First-principles data

transition-state theory on optB88-vdW//r²SCAN+rVV10 predicts that Mo(CO)6 adsorbed on a full inhibitor layer of hexanethiol (bound by HexSH → C6H13S* + ½ H2; 6.1 per nm²), less one molecule per cell, on bare tungsten(110) (simulation cell cross-section 1.48 nm²) (remark: not checked against measurements; the reference layer relaxed to a lower form; with estimated vibrations) has an Arrhenius activation energy Ea,des for desorption of the intact molecule, T = 250 °C of 0.53 eV, a base-10 logarithm of the rate constant for desorption of the intact molecule in s⁻¹ at 150 °C of 10.1, a base-10 logarithm of the rate constant for desorption of the intact molecule in s⁻¹ at 250 °C of 11.3 and a base-10 logarithm of the rate constant for desorption of the intact molecule in s⁻¹ at 350 °C of 12.1.